Computed values

## C24H20BNa (space group I-42m)
r2SCAN+rVV10 shifted to the HSE06 gap results
refractive index at long wavelengths: 1.78
electronic permittivity: 3.16
refractive index at 589 nm: 1.83
birefringence at long wavelengths: 0.134
birefringence at 589 nm: 0.152
Abbe number: 22

## Rb2PbMnCl6 (space group #225)
r2SCAN+U+rVV10 shifted to the HSE06 gap results
refractive index at long wavelengths: 1.82
electronic permittivity: 3.30
refractive index at 589 nm: 1.86
Abbe number: 23
onset of direct absorption at 1 per μm: 4.28 eV
theoretical onset above band gap: 0.27 eV

## KPrTe2 (space group #166)
r2SCAN+rVV10 shifted to the HSE06 gap results
refractive index at long wavelengths: 2.50
electronic permittivity: 6.25
refractive index at 589 nm: 2.83
birefringence at long wavelengths: 0.179
birefringence at 589 nm: 0.331
onset of direct absorption at 1 per μm: 2.66 eV

## YPoBr (space group #59)
r2SCAN shifted to the HSE06 gap + SOC results
refractive index at long wavelengths: 2.58
electronic permittivity: 6.67
refractive index at 589 nm: 3.30
birefringence at long wavelengths: 0.499
birefringence at 589 nm: 1.205
onset of direct absorption at 1 per μm: 1.93 eV

## C15H9ClO (space group #4)
r2SCAN+rVV10 shifted to the HSE06 gap results
refractive index at long wavelengths: 1.96
electronic permittivity: 3.84
refractive index at 589 nm: 2.10
birefringence at long wavelengths: 0.581
birefringence at 589 nm: 0.767
onset of direct absorption at 1 per μm: 2.47 eV

## MnAl2I4Br4 (space group C2/m)
r2SCAN+U+rVV10 shifted to the HSE06 gap results
refractive index at long wavelengths: 1.94
electronic permittivity: 3.76
refractive index at 589 nm: 1.99
birefringence at long wavelengths: 0.076
birefringence at 589 nm: 0.087
Abbe number: 25

## Ba4Sb2O (space group #107)
r2SCAN+rVV10 shifted to the HSE06 gap results
refractive index at long wavelengths: 2.82
electronic permittivity: 7.98
refractive index at 589 nm: 3.41
birefringence at long wavelengths: 0.043
birefringence at 589 nm: 0.571
onset of direct absorption at 1 per μm: 1.19 eV

## NaNiRuF6 (space group #12)
r2SCAN+U shifted to the HSE06 gap results
refractive index at long wavelengths: 1.50
electronic permittivity: 2.26
refractive index at 589 nm: 1.53
birefringence at long wavelengths: 0.039
birefringence at 589 nm: 0.058
onset of direct absorption at 1 per μm: 2.96 eV